DFT results

Crystal, Space group, System, measured, Functional, Remark, Result
ordered Ta0.25Nb0.75, Fm-3m, -, -, PET-MAD-S 1.6 (machine-learned potential), -, G_Hill 16.99 GPa; aggregate Young's modulus Y (VRH) 48.51 GPa; highest Γ-point phonon frequency of the simulation cell 185.6 cm^-1; alloy formation energy referenced to the Im-3m phases of niobium and tantalum -2.844 meV per atom
perovskite CdSnO3 (001), -, 8.3 Å thick film, -, LAK, -, E_vac − E_CBM 5.79 eV
ZnNi3O4, R-3m, -, -, DFT-r2SCAN, -, largest local magnetic moment (spin contribution) 1.569 μ_B
NaAgCl2, P2/m, "Te substituting for Cl (site 3 of 4), 1 in 12", -, DFT-PBE, -, calculated largest Eg near the Fermi energy 1.525 eV; calculated energy of the lowest unoccupied state relative to the highest occupied state 0.000 eV
ordered Mg0.5Cd0.5Te, I-42d, -, -, DFT-PBEsol, -, elastic modulus C44 17.78 GPa; Poisson's ratio (Voigt–Reuss–Hill average) 0.352; polycrystalline P-wave velocity 3.390 km s⁻¹; transverse acoustic velocity vT in polycrystalline form 1.621 km s⁻¹; ΘD (elastic) 168.0 K
ε-FeSi-type NiSi, -, "neutral C in an interstitial position, 32-atom supercell, Si-rich conditions", -, DFT-PBEsol, -, defect formation energy 3.38 eV
fcc Ru, -, "neutral Ru self-interstitial, 27-atom simulation cell, with respect to the elemental phases", -, DFT-PBE, doubtful: it includes the strain energy of another functional's geometry, defect formation energy 10.53 eV
MgAg, Pm-3m, "(110) surface, 4.6 Å film", "bulk MgAg (Pm-3m): band gap = 0 eV (metallic, no gap)", DFT (LDA), -, calculated VBM–CBM gap 0.00 eV
YIn3N4, Pm-3m, -, -, rev-vdW-DF2, -, density of states within about 0.4 eV of the Fermi energy 0.259 states/eV per atom; mixing energy relative to YN and InN in the Fm-3m structure 22.71 meV per atom
In2AlP3, P3m1, "(11-20) surface, 6.1 Å film", -, DFT-PBEsol, -, E_vac − E_VBM 5.43 eV
FeB-type TiSi (100), -, 9.7 Å thick film, -, DFT-PBEsol, -, surface energy σ 2.60 J m-2
WMoS2Te2, P-6m2, "P-for-S substitution, sublattice concentration 1/8", -, HSE03, -, calculated energy of the lowest unoccupied state relative to the highest occupied state 0.000 eV